Simulation summary

- cubic ZrCd3 (#221), (111) facet, 10.0 Å film: SevenNet-0 (machine-learned potential) surface energy γ 0.77 J/m^2
- C14 Nb2Ni3Si, (10-10) facet, 8.3 Å film: PET-OMat-S (machine-learned potential) surface energy γ 2.33 J/m^2
- monoclinic Fe5Pt4Pd (#10), (110) facet, 4.6 Å film: DFT-r2SCAN surface energy γ 1.93 J/m^2
- hexagonal BaCaS2 (#194), (11-20) facet, 10.4 Å film: DFT (LDA) (remark: doubtful: it includes the strain energy of another functional's geometry) surface energy γ 0.79 J/m^2
- tetragonal KNa2VO4 (#121), (100) facet, 5.7 Å film: DFT-r2SCAN surface energy γ 0.51 J/m^2
- tetragonal TaMo (#129), (100) facet, 6.4 Å film: DFT-r2SCAN surface energy γ 3.52 J/m^2
- Mg3Ga (R-3m), (0001) surface, 9.9 Å film: DFT-HSE06 (remark: doubtful: it includes the strain energy of another functional's geometry) surface energy γ 0.58 J/m^2
- orthorhombic dicopper tin trisulfide (Cu2SnS3) (#43), (010) facet, 11.4 Å film: r²SCAN+SOC (remark: doubtful: it includes the strain energy of another functional's geometry) surface energy γ 0.50 J/m^2
- tetragonal Ti4AuZn (#123), (110) facet, 6.4 Å film: DFT-r2SCAN surface energy γ 2.10 J/m^2
- trigonal KGeO6I (#149), (11-20) facet, 10.1 Å film: MACE-MPA-0 (machine-learned potential) surface energy γ 0.73 J/m^2
- alpha-Sr2VO4 (I4/mmm), (100) surface, 9.4 Å film: DFT-r2SCAN surface energy γ 1.16 J/m^2
- GaAlAsSb (Pmm2), (100) surface, 6.3 Å film: MACE-MPA-0 (machine-learned potential) surface energy γ 0.51 J/m^2
- VMoP2 (P-3m1), (10-10) surface, 5.4 Å film: vdW-DF3-opt1 (remark: doubtful: it includes the strain energy of another functional's geometry) surface energy γ 1.97 J/m^2
- zinc-blende BP (F-43m), (110) surface, 9.6 Å film: DFT (LDA) (remark: doubtful: it includes the strain energy of another functional's geometry) surface energy γ 2.34 J/m^2
- trigonal Sn2NiF6 (#147), (10-10) facet, 20.3 Å film: DFT-r2SCAN surface energy γ 0.06 J/m^2
- hexagonal MgPt2Ga (#194), (11-20) facet, 10.6 Å film: DFT-HSE06 (remark: doubtful: it includes the strain energy of another functional's geometry) surface energy γ 1.32 J/m^2
- monoclinic CsI4 (#14), (001) facet, 5.1 Å film: DFT-r2SCAN surface energy γ 0.07 J/m^2
- Rh4Cu (R-3m), (10-11) surface, 6.9 Å film: HSE12s (remark: doubtful: it includes the strain energy of another functional's geometry) surface energy γ 2.34 J/m^2
- cubic MgFeRhPt (#216), (110) facet, 6.4 Å film: DFT-PBEsol surface energy γ 1.73 J/m^2
- orthorhombic RbAuCdS2 (#54), (001) facet, 7.0 Å film: DFT-r2SCAN surface energy γ 0.48 J/m^2
- monoclinic CsRbO2Cl (#8), (010) facet, 9.7 Å film: MACE-MPA-0 (machine-learned potential) surface energy γ 0.22 J/m^2
- cubic LaPt (#225), (110) facet, 8.4 Å film: r²SCAN+SOC surface energy γ 1.07 J/m^2
- tetragonal Ni5Ga2Sb (#139), (100) facet, 3.7 Å film: DFT-HSE06 (remark: doubtful: it includes the strain energy of another functional's geometry) surface energy γ 1.42 J/m^2
- monoclinic La3GaSi (#11), (010) facet, 7.3 Å film: MS1 (remark: doubtful: it includes the strain energy of another functional's geometry) surface energy γ 0.93 J/m^2